First-principles data

Compound, Symmetry, Case, measured, Functional, Remark, Result
RuNiGe2, P4/mmm, -, -, WC, -, mean density of states in a window of roughly ±0.2 eV centred on E_F 0.563 states/eV per atom
CaZrCo4Si4 (calcium zirconium cobalt silicide), C2/m, -2.25% uniaxial strain along [010], -, PBEsol, "doubtful: the average over energy may be far from the value at the Fermi level itself, and can even change the other way", mean density of states in a window of roughly ±0.2 eV centred on E_F 0.543 states/eV per atom
Co-Au-Cu compound CoAuCu, P3m1, at 7.5 GPa, -, PBE, -, mean density of states in a window of roughly ±0.2 eV centred on E_F 0.897 states/eV per atom; largest local spin magnetic moment μ_spin 1.815 Bohr magnetons
VMoN2 (vanadium molybdenum nitride), P-6m2, -, -, RPBE, -, mean density of states in a window of roughly ±0.2 eV centred on E_F 0.622 states/eV per atom
Sb4PO4I, C2/m, -, -, PBEsol, -, mean density of states in a window of roughly ±0.2 eV centred on E_F 0.030 states/eV per atom
Sn2TiSe3Te3, P3m1, -, -, optB88-vdW, -, mean density of states in a window of roughly ±0.2 eV centred on E_F 0.417 states/eV per atom
CrNbO4 (chromium orthoniobate), Cmmm, on the lattice of VNbO4, -, PBE, -, mean density of states in a window of roughly ±0.2 eV centred on E_F 0.191 states/eV per atom; spin polarisation in the vicinity of the Fermi level 86.40 %; largest local spin magnetic moment μ_spin 2.316 Bohr magnetons
BaNi2GeSn, I4mm, -, -, PBE, -, mean density of states in a window of roughly ±0.2 eV centred on E_F 0.673 states/eV per atom
Ti-W-Co compound TiWCo4, F-43m, -, -, PBE, -, mean density of states in a window of roughly ±0.2 eV centred on E_F 1.596 states/eV per atom; spin polarisation in the vicinity of the Fermi level -15.73 %; largest local spin magnetic moment μ_spin 0.413 Bohr magnetons
TiPtSi2 (titanium platinum silicide), Pmn21, -0.75% biaxial strain in the (001) plane, -, PBEsol, -, mean density of states in a window of roughly ±0.2 eV centred on E_F 0.433 states/eV per atom
TiTaSiGe, Pmmn, -1.2% biaxial strain in the (100) plane, -, r2SCAN, -, mean density of states in a window of roughly ±0.2 eV centred on E_F 0.429 states/eV per atom; E(ε) − E(0) 3.716 meV atom⁻¹; mean in-plane normal stress in the tension-positive convention -2.911 GPa
MgHg, R-3m, -, -, PBE, -, mean density of states in a window of roughly ±0.2 eV centred on E_F 0.404 states/eV per atom; Fermi-surface average of v_F 10.85 10⁵ m/s
Ta2IrCo5, Amm2, -, -, WC, -, mean density of states in a window of roughly ±0.2 eV centred on E_F 0.855 states/eV per atom
NiAs-type NiTe, P63/mmc, -1% biaxial strain in the (0001) plane, -, PBE, -, mean density of states in a window of roughly ±0.2 eV centred on E_F 0.593 states/eV per atom; Fermi-surface average of v_F 4.936 10⁵ m/s
MgCd2TeO6, Fm-3m, -, -, PBEsol, doubtful, mean density of states in a window of roughly ±0.2 eV centred on E_F 0.019 states/eV per atom
WTiS3Se, -, free-standing 2D crystal, -, r2SCAN, -, mean density of states in a window of roughly ±0.2 eV centred on E_F 0.478 states/eV per atom
ZrTiNbN3, I4mm, -, -, PBEsol, -, mean density of states in a window of roughly ±0.2 eV centred on E_F 0.436 states/eV per atom
NbSiC2, P-3m1, -, -, r2SCAN, -, mean density of states in a window of roughly ±0.2 eV centred on E_F 0.173 states/eV per atom
Fe-Pt-Ni compound Fe4PtNi5, P2/m, "-4.5% biaxial strain in the (100) plane, other dimensions held", -, PBE, -, mean density of states in a window of roughly ±0.2 eV centred on E_F 0.821 states/eV per atom; spin polarisation in the vicinity of the Fermi level -35.06 %; largest local spin magnetic moment μ_spin 2.521 Bohr magnetons
NiO, Fm-3m, +2.4% biaxial strain in the (001) plane, "unstrained NiO (Fm-3m): ordered moment = 2 μB (for Ni, bulk)", LDA (VWN), not the ground state; doubtful, mean density of states in a window of roughly ±0.2 eV centred on E_F 1.020 states/eV per atom; Fermi-surface average of v_F 3.869 10⁵ m/s; largest local spin magnetic moment μ_spin 0.001 Bohr magnetons
V3MoO6 (vanadium molybdenum oxide), R3, on the lattice of Nb3MoO6, -, PBEsol, doubtful, mean density of states in a window of roughly ±0.2 eV centred on E_F 0.370 states/eV per atom; spin polarisation in the vicinity of the Fermi level 45.70 %; largest local spin magnetic moment μ_spin 1.320 Bohr magnetons
Ag-Cu-Sn compound Ag2CuSn, Pmm2, +1.5% shear strain between [001] and [100], -, PBEsol, -, mean density of states in a window of roughly ±0.2 eV centred on E_F 0.258 states/eV per atom; E(ε) − E(0) 0.357 meV atom⁻¹; shear component of the stress tensor 0.454 GPa
Zr6AgGa2, P-62m, -, -, PBEsol, -, mean density of states in a window of roughly ±0.2 eV centred on E_F 1.040 states/eV per atom
HfNbO4 (hafnium niobium oxide), R-3m, +1.2% uniaxial strain along [0001], -, r2SCAN, -, "mean density of states in a window of roughly ±0.2 eV centred on E_F 0.938 states/eV per atom; E(ε) − E(0) 0.402 meV atom⁻¹; σ (uniaxial, tension positive) 2.024 GPa"